Simulation summary

Calculations on ScCo2B2 in #139 with PBEsol, harmonic yield a softest optical mode frequency at q = 0 in GGA-PBEsol (negative if unstable) of 236 cm⁻¹, a PBEsol maximum zone-center phonon frequency without the nonanalytic term of 593 cm⁻¹, a PBEsol-calculated frequency of the lowest-lying cell-doubling phonon (negative for an unstable mode) of 147 cm⁻¹, a largest imaginary phonon frequency from PBEsol (shown as negative, 0 if none) of 0 cm⁻¹, a PBEsol highest phonon frequency ω_max of 595 cm⁻¹ and an average phonon frequency (PBEsol) of 360 cm⁻¹.

With PBEsol, harmonic, we obtain for BaNi2P8 in #139 (element: Ba) a softest optical mode frequency at q = 0 in GGA-PBEsol (negative if unstable) of -19 cm⁻¹, a PBEsol maximum zone-center phonon frequency without the nonanalytic term of 532 cm⁻¹, a PBEsol-calculated frequency of the lowest-lying cell-doubling phonon (negative for an unstable mode) of -29 cm⁻¹, a largest imaginary phonon frequency from PBEsol (shown as negative, 0 if none) of -29 cm⁻¹ and a PBEsol highest phonon frequency ω_max of 532 cm⁻¹.

With PBEsol, harmonic, we obtain for TlScS2 in #194 a softest optical mode frequency at q = 0 in GGA-PBEsol (negative if unstable) of 35 cm⁻¹, a PBEsol maximum zone-center phonon frequency without the nonanalytic term of 360 cm⁻¹, a PBEsol-calculated frequency of the lowest-lying cell-doubling phonon (negative for an unstable mode) of 24 cm⁻¹, a largest imaginary phonon frequency from PBEsol (shown as negative, 0 if none) of 0 cm⁻¹, a PBEsol highest phonon frequency ω_max of 360 cm⁻¹ and an average phonon frequency (PBEsol) of 170 cm⁻¹.

With PBEsol, harmonic, we obtain for InSnF6 in #148 a softest optical mode frequency at q = 0 in GGA-PBEsol (negative if unstable) of 35 cm⁻¹, a PBEsol maximum zone-center phonon frequency without the nonanalytic term of 426 cm⁻¹, a PBEsol-calculated frequency of the lowest-lying cell-doubling phonon (negative for an unstable mode) of -256 cm⁻¹, a largest imaginary phonon frequency from PBEsol (shown as negative, 0 if none) of -256 cm⁻¹ and a PBEsol highest phonon frequency ω_max of 459 cm⁻¹.

Calculations on thulium(II) telluride in #225 (element: Te) with PBEsol, harmonic yield a softest optical mode frequency at q = 0 in GGA-PBEsol (negative if unstable) of 154 cm⁻¹, a PBEsol maximum zone-center phonon frequency without the nonanalytic term of 154 cm⁻¹, a PBEsol-calculated frequency of the lowest-lying cell-doubling phonon (negative for an unstable mode) of -32 cm⁻¹, a largest imaginary phonon frequency from PBEsol (shown as negative, 0 if none) of -32 cm⁻¹ and a PBEsol highest phonon frequency ω_max of 157 cm⁻¹. Measurements on it find a zone-centre TO phonon of 115 cm⁻¹ (IR reflectivity).

Calculations on Mg6ZrS8 in #225 with PBEsol, harmonic yield a softest optical mode frequency at q = 0 in GGA-PBEsol (negative if unstable) of 86 cm⁻¹, a PBEsol maximum zone-center phonon frequency without the nonanalytic term of 355 cm⁻¹, a PBEsol-calculated frequency of the lowest-lying cell-doubling phonon (negative for an unstable mode) of 66 cm⁻¹, a largest imaginary phonon frequency from PBEsol (shown as negative, 0 if none) of 0 cm⁻¹, a PBEsol highest phonon frequency ω_max of 379 cm⁻¹ and an average phonon frequency (PBEsol) of 218 cm⁻¹.

With PBEsol, harmonic, we obtain for LiTiO2 in I41/amd a softest optical mode frequency at q = 0 in GGA-PBEsol (negative if unstable) of 222 cm⁻¹, a PBEsol maximum zone-center phonon frequency without the nonanalytic term of 516 cm⁻¹, a PBEsol-calculated frequency of the lowest-lying cell-doubling phonon (negative for an unstable mode) of 168 cm⁻¹, a largest imaginary phonon frequency from PBEsol (shown as negative, 0 if none) of 0 cm⁻¹, a PBEsol highest phonon frequency ω_max of 593 cm⁻¹ and an average phonon frequency (PBEsol) of 392 cm⁻¹.

Calculations on Hf2CN in R-3m with PBEsol, harmonic yield a softest optical mode frequency at q = 0 in GGA-PBEsol (negative if unstable) of 126 cm⁻¹, a PBEsol maximum zone-center phonon frequency without the nonanalytic term of 660 cm⁻¹, a PBEsol-calculated frequency of the lowest-lying cell-doubling phonon (negative for an unstable mode) of 89 cm⁻¹, a largest imaginary phonon frequency from PBEsol (shown as negative, 0 if none) of 0 cm⁻¹, a PBEsol highest phonon frequency ω_max of 673 cm⁻¹ and an average phonon frequency (PBEsol) of 346 cm⁻¹.